Computed values

Task: estimate the RPBE at r2SCAN's lattice result for B on Si's site next to Cl on C's site in 4H-SiC in P63mc (4H polytype, charge -1, C1 symmetry).
Answer: mean distance from B to 3 C neighbours (for the defect's B) 1.644 Å